First-principles data

When a layer of atomic N on the W(110) surface (θ_N = 5.3 atoms/nm²) is calculated with RPBE on rescaled rev-vdW-DF2 geometries (remark: the same calculation in rev-vdW-DF2 missed its lab check on pure metals), the mean adsorption energy per N atom (N taken from gaseous NH3 minus 3/2 H2, negative if exothermic) is -0.69 eV.
We ran r²SCAN+rVV10 on rescaled rev-vdW-DF2 geometries on a layer of atomic N on the Ni/Si-terminated NiSi(111) surface (axes b < a < c, 10.4 N atoms/nm²) (remark: the same calculation in rev-vdW-DF2 missed its lab check on pure metals) and found that its mean adsorption energy per N atom (N taken from gaseous NH3 minus 3/2 H2, negative if exothermic) is 0.18 eV.